Al8Cd2PtNi (P2/m, #10), +1.5% equibiaxial strain in (001) by MACE-MPA-0 (machine-learned potential) => V/N 18.9 Å3/atom